Calculated properties

[r2SCAN] Sn₄CGe₃ in Amm2, #38: formation energy per atom = 0.53 eV/atom
[r2SCAN] BaGeP in P6̄m2, #187: formation energy per atom = -0.67 eV/atom
[r²SCAN+D3(BJ)-ATM] InV₄C₂As in P6̄m2, #187: formation energy per atom = -0.57 eV/atom
[WC] Li2GaAlO4 in I-4: formation energy per atom = -2.47 eV/atom
[SCAN] ScAgS2 in P-421m (remark: doubtful: it includes the strain energy of another functional's geometry): formation energy per atom = -1.42 eV/atom
[BLYP] yttrium sesquioxide in R3̄c, #167 (remark: doubtful: it includes the strain energy of another functional's geometry): formation energy per atom = -3.76 eV/atom [observed: Y2O3 (Ia-3): formation enthalpy = -1906 kJ/mol (298 K)]
[PBEsol] Y₂ZnMg₃Si₄ in Fmmm, #69: formation energy per atom = -0.41 eV/atom
[SCAN] RbBiS2 in R3m: formation energy per atom = -0.85 eV/atom
[LDA] SnTiO₄ in I4̄m2, #119: formation energy per atom = -2.64 eV/atom
[SevenNet-l3i5 (machine-learned potential)] SnGaBa₂ in Amm2, #38: formation energy per atom = -0.59 eV/atom
[PBEsol] Zn₂Cu₄Si₂Se₇S in Pm, #6: formation energy per atom = -0.41 eV/atom
[LDA] YMg₂As₂ in P3̄m1, #164: formation energy per atom = -0.92 eV/atom